Q: What does r2SCAN+D3(BJ) give for the (001) face of stishovite (SiO2) in P42/mnm (4.0 Å film)?
A: The specific surface energy is 3.48 J m⁻².
When SiO2 (amorphous) is measured, the mean surface energy is 0.26 J/m² (296 K, total surface energy, anhydrous, heat of solution).

Task: estimate the PET-OMat-S (machine-learned potential) result for the (100) face of Al4CuAu in I422 (9.2 Å film).
Answer: specific surface energy 1.00 J m⁻²

Q: What does r²SCAN give for the (001) surface of RuPd2NiGe2 in P-4m2 (6.5 Å film) (remark: doubtful: it includes the strain energy of another functional's geometry)?
A: The specific surface energy is 1.32 J m⁻².

Q: What does PBE give for the (11-20) face of ordered W0.5Mo0.5N in P-6m2 (8.5 Å film) (remark: doubtful: it includes the strain energy of another functional's geometry)?
A: The specific surface energy is 1.75 J m⁻².

Q: What does PET-OMat-S (machine-learned potential) give for the (11-20) surface of Au2AgSn in P-6m2 (8.4 Å film)?
A: The specific surface energy is 0.47 J m⁻².

Q: What does PBEsol give for the (100) surface of AuBiTe4 in P2/m (17.6 Å film)?
A: The specific surface energy is 0.23 J m⁻².

Q: What does PBE give for the (010) surface of Al3PAsSb in Cm (6.1 Å film) (remark: doubtful: it includes the strain energy of another functional's geometry)?
A: The specific surface energy is 0.73 J m⁻².

Task: estimate the PBEsol result for the (010) face of ordered Sn0.5Ge0.5N in Ima2 (7.8 Å film) (remark: doubtful: it includes the strain energy of another functional's geometry).
Answer: specific surface energy 1.12 J m⁻²